First-principles data

DFT-HSE06 gives the point defect Sn_Ga (site 6 of 6) in Ga3PAsSb in Pm (substitution level 1/12) (remark: doubtful: it includes the strain energy of another functional's geometry) a substitution energy of 1.64 eV.